Simulation summary

pristine Rh(111), surface Rh atom (bonded to 9 Rh, and to C of the adsorbate; level with the adsorbate-free surface's top heavy atom; one of 3 alike) beside reacted ZnMe2 (split into CH3Zn (on Rh) and CH3 (on Rh)), at a coverage of 1.01/nm² / PBEsol ΔSCF on r2SCAN+rVV10 geometries (remark: its lab check passed, but had no case like this; other products may be lower) / rhodium 3d5/2 electron binding energy below the Fermi level after calibration against a single experimental peak: 306.95 eV / ΔBE(Rh 3d5/2) vs. the substrate peak: -0.27 eV